Simulation summary

NaMoO$_5$P (#15) / r2SCAN+U / average volume of sodium atoms by Bader partitioning 8.5 Å³ / average volume of molybdenum atoms by Bader partitioning 10.8 Å³ / average volume of phosphorus atoms by Bader partitioning 2.8 Å³ / average volume of oxygen atoms by Bader partitioning 14.7 Å³
UBa$_2$Li$_2$S$_5$ (#12) / r2SCAN meta-GGA / average volume of lithium atoms by Bader partitioning 3.6 Å³ / average volume of barium atoms by Bader partitioning 26.9 Å³ / average volume of uranium atoms by Bader partitioning 19.9 Å³ / average volume of sulfur atoms by Bader partitioning 33.1 Å³
TiNiRhAu (Pmmm) / r2SCAN meta-GGA / average volume of titanium atoms by Bader partitioning 9.2 Å³ / average volume of nickel atoms by Bader partitioning 11.9 Å³ / average volume of rhodium atoms by Bader partitioning 16.5 Å³ / average volume of gold atoms by Bader partitioning 18.4 Å³
PuCe$_2$Rb$_3$Te$_6$ (#12) / r2SCAN+rVV10 / average volume of rubidium atoms by Bader partitioning 30.1 Å³ / average volume of cerium atoms by Bader partitioning 23.1 Å³ / average volume of plutonium atoms by Bader partitioning 23.8 Å³ / average volume of tellurium atoms by Bader partitioning 52.0 Å³
GaPt$_3$Pd$_4$ (#12) / r2SCAN meta-GGA / average volume of palladium atoms by Bader partitioning 14.4 Å³ / average volume of platinum atoms by Bader partitioning 16.8 Å³ / average volume of gallium atoms by Bader partitioning 11.2 Å³
YCe$_2$K$_3$S$_6$ (#12) / r2SCAN+rVV10 / average volume of potassium atoms by Bader partitioning 21.1 Å³ / average volume of cerium atoms by Bader partitioning 20.5 Å³ / average volume of yttrium atoms by Bader partitioning 14.8 Å³ / average volume of sulfur atoms by Bader partitioning 34.5 Å³
C14H26N2O12Zn (P-1) / r2SCAN+rVV10 / average volume of nitrogen atoms by Bader partitioning 12.9 Å³ / average volume of hydrogen atoms by Bader partitioning 3.4 Å³ / average volume of zinc atoms by Bader partitioning 8.9 Å³ / average volume of carbon atoms by Bader partitioning 9.4 Å³ / average volume of oxygen atoms by Bader partitioning 17.6 Å³
NiFe$_5$Ta$_6$ (#71) / r2SCAN meta-GGA / average volume of tantalum atoms by Bader partitioning 14.7 Å³ / average volume of iron atoms by Bader partitioning 14.0 Å³ / average volume of nickel atoms by Bader partitioning 14.1 Å³
C16H12Cl2CoN8 (P-1) / r2SCAN+rVV10 / average volume of cobalt atoms by Bader partitioning 8.9 Å³ / average volume of carbon atoms by Bader partitioning 9.4 Å³ / average volume of nitrogen atoms by Bader partitioning 16.5 Å³ / average volume of hydrogen atoms by Bader partitioning 6.0 Å³ / average volume of chlorine atoms by Bader partitioning 29.9 Å³
PaGaRbCl$_6$ (#163) / r2SCAN+rVV10 / average volume of rubidium atoms by Bader partitioning 29.0 Å³ / average volume of gallium atoms by Bader partitioning 25.8 Å³ / average volume of protactinium atoms by Bader partitioning 19.7 Å³ / average volume of chlorine atoms by Bader partitioning 34.9 Å³
Sr2Cu5Al5 (Amm2) / r2SCAN meta-GGA / average volume of strontium atoms by Bader partitioning 19.9 Å³ / average volume of copper atoms by Bader partitioning 23.5 Å³ / average volume of aluminum atoms by Bader partitioning 12.4 Å³
C$_{10}$H$_8$N$_4$O$_{14}$SYb$_2$ (#15) / r2SCAN+rVV10 / average volume of ytterbium atoms by Bader partitioning 11.7 Å³ / average volume of carbon atoms by Bader partitioning 7.5 Å³ / average volume of oxygen atoms by Bader partitioning 15.6 Å³ / average volume of nitrogen atoms by Bader partitioning 13.8 Å³ / average volume of hydrogen atoms by Bader partitioning 2.9 Å³ / average volume of sulfur atoms by Bader partitioning 3.5 Å³